First-principles data

Calculations on a free-standing 2.28 nm thick (112) film of Al3Ti [I4/mmm] (D022 structure, 10 atomic layers) with r²SCAN (remark: magnetic here, unlike the bulk, perhaps spuriously; functionals differ widely on its moments) yield a largest atomic magnetic moment of 0.56 μB, a lowest atomic magnetic moment (negative if opposed to the largest) of -0.04 μB and a net sum of the atomic magnetic moments (per 40-atom cell) of 0.98 μB. Calculations on a free-standing 4.1 nm thick (001) film of TaAs [I41md] (28 atomic layers, unlike faces with the top one Ta-terminated) with RPBE on rescaled r²SCAN geometries (remark: the relaxation wasn't fully converged) yield a largest atomic magnetic moment of 0.67 μB, a lowest atomic magnetic moment (negative if opposed to the largest) of -0.01 μB and a net sum of the atomic magnetic moments (per 28-atom cell) of 0.70 μB. With PBEsol on rescaled r²SCAN geometries, we obtain for a free-standing 0.59 nm diameter [111] nanowire of Mo3Si [Pm-3n] (16 atoms per repeat, as Mo12Si4) (remark: functionals differ widely on its moments) a largest atomic magnetic moment of 0.00 μB. Calculations on a freestanding 2.95 nm (001) film of niobium arsenide NbAs [I4_1md] (non-symmetric slab, 20 layers of atoms, niobium-terminated upper face decorated with ordered hydrogen adatoms at an areal density of 8.3 nm⁻²) with PBEsol on rescaled r²SCAN geometries (remark: functionals differ widely on its moments) yield a largest atomic magnetic moment of 0.00 μB. Calculations on a freestanding NW (wire axis ∥ [2-1-10], D = 1.16 nm) of Cu2Al3 intermetallic [P-3m1] (30 atoms per unit cell, composition Al18Cu12) with RPBE on rescaled r²SCAN geometries (remark: functionals differ widely on its moments) yield a largest atomic magnetic moment of 0.00 μB. Calculations on cleavage on the (10-11) plane of Ti [P63/mmc] (cut between atomic planes 1.86 Å apart) with r²SCAN (remark: in r2SCAN the structure is unstable, or nearly so, even before it's strained; r2SCAN probably overstates the clean faces' magnetism) yield a largest atomic magnetic moment (at a rigid opening of 0.45 Å) of 0.40 μB, a largest atomic magnetic moment (at a rigid opening of 0.6 Å) of 0.55 μB, a largest atomic magnetic moment (at a rigid opening of 0.8 Å) of 0.62 μB, a largest atomic magnetic moment (at a rigid opening of 1.05 Å) of 0.68 μB, a largest atomic magnetic moment (at a rigid opening of 1.4 Å) of 0.73 μB and a largest atomic magnetic moment (at a rigid opening of 1.9 Å) of 0.75 μB.